compound	space group	case	method	remark	result
calcium titanate-type MgAl₂O₄	-	iron replacing magnesium (FeMg), 1 in 6	PBEsol+SOC	-	cell spin magnetic moment 3.999 μ_B; largest on-site spin moment 3.527 μ_B; largest single-atom μ_orb (magnitude) 0.070 μ_B
Ca2Fe3RuSi2P2	C2	-	PBEsol+DMFT	-	computed band gap 0.00 eV
double perovskite Sc₂MnNiO₆	-	(010) surface plane, 8.0 Å film	PBEsol+U	not the ground state; doubtful: it includes the strain energy of another functional's geometry	specific surface energy 1.80 J m⁻²
CoNi2	C2/c	(001) surface, 12.0 Å film	MACE-MPA-0 (machine-learned potential)	-	specific surface energy 2.08 J m⁻²
WPd₄Au	Pmmm	nickel replacing palladium (NiPd) (next to 4 Au, 7 Pd and 1 W), 1 in 24	DFT-PBEsol	-	near-Fermi-level density of states (DOS, window half-width ≈ 0.4 eV) 0.614 states/eV per atom
Zr3Ti2N5	I4/mmm	-	DFT-PBEsol	-	heat of formation -1.86 eV atom⁻¹
Hf₂Zr₃BN₄	C2/m	-	SCAN	-	near-Fermi-level density of states (DOS, window half-width ≈ 0.4 eV) 0.253 states/eV per atom
Cu₄Zn₈Sn	C2/m	mercury replacing zinc (HgZn) (14-fold site), 1 in 16	HISS	-	near-Fermi-level density of states (DOS, window half-width ≈ 0.4 eV) 0.236 states/eV per atom
ZrIrRhIn	I4̄m2	neutral iridium vacancy (VIr), 32-atom cell, from the pure elements	vdW-DF-C09	doubtful: it includes the strain energy of another functional's geometry	ΔEf 1.98 eV
Fr₂TaCl₆	Fm3̄m	-	DFT (r2SCAN)	-	near-Fermi-level density of states (DOS, window half-width ≈ 0.2 eV) 1.327 states/eV per atom
Sr₂CrNbO₆	C2/m	fluorine replacing oxygen (FO) (5-fold site), 1 in 18	r2SCAN+rVV10	not the ground state; doubtful: it includes the strain energy of another functional's geometry	substitutional energy 0.42 eV
Lu₂TlF₇	Cmmm	(100) surface plane, 10.3 Å film	HISS	-	computed band gap 6.84 eV
Co4Pt2Cu	R-3m	(11-20) surface, 6.5 Å film	DFT (r2SCAN)	-	computed band gap 0.00 eV
Zr₂Ag₃	I4/mmm	-	HSE03	-	computed band gap 0.00 eV
CaSeO₃	P2₁/c	antimony replacing selenium (SbSe), 1 in 8	hybrid DFT (HSE06)	doubtful: two programs disagree under PBEsol	substitutional energy 0.65 eV
Nb₅Pd₄Au	P4/mmm	(110) surface plane, 5.9 Å film	PET-MAD-S 1.6 (machine-learned potential)	-	specific surface energy 2.45 J m⁻²
DyCoGa₅	P4/mmm	neutral gallium vacancy (VGa) (12-fold site), 28-atom cell, from the pure elements	MACE-MPA-0 (machine-learned potential)	-	ΔEf 1.29 eV
Pt₂PdTe₆	P3̄1m	(112̄0) surface plane, 10.5 Å film	hybrid DFT (HSE06)	doubtful: the cell, or its vacuum, may be too small for this result	workfunction 5.11 eV
Ca₂AlBiO₆	P2₁/c	antimony replacing bismuth (SbBi), 1 in 4	r2SCAN0	-	computed width of the largest electronic gap close to EF 4.442 eV; computed electronic gap between occupied and empty levels 4.442 eV
Nb₃Rh₇	C2/m	(100) surface plane, 6.9 Å film	HSE12s	-	workfunction 3.89 eV
PbCdOCl₂	P2₁/c	(001) surface plane, 8.9 Å film	TASK	-	computed lowest direct band-gap energy E_dir 3.550 eV
RuNi3Cu2	P3m1	(11-20) surface, 7.6 Å film	DFT-PBEsol	-	workfunction 4.56 eV
Sr₄AgAu₃Bi₄	P4̄3m	-	AM05	doubtful	near-Fermi-level density of states (DOS, window half-width ≈ 0.4 eV) 0.121 states/eV per atom
Pd4Bi3	I4/mmm	neutral C interstitial, 35-atom cell	HISS	-	near-Fermi-level density of states (DOS, window half-width ≈ 0.4 eV) 0.320 states/eV per atom